Calculated properties

amorphous InGaZnO4 (cooled at 3 K/ps), O atom (bonded to 1 Ga and 2 Zn; to 1 Ga and 3 Zn without the defect; 1.93 Å from the defect) at interstitial H (charge +1; as a hydroxyl; nearest metals In at 2.6 Å, Zn at 2.6 Å, In at 2.6 Å, Ga at 2.7 Å and Zn at 2.9 Å)
functional: LAK on r²SCAN geometries
remark: such values missed their lab check; a learned potential made the glass; includes a lasting rearrangement of the glass
¹⁷O C_Q: 3.90 MHz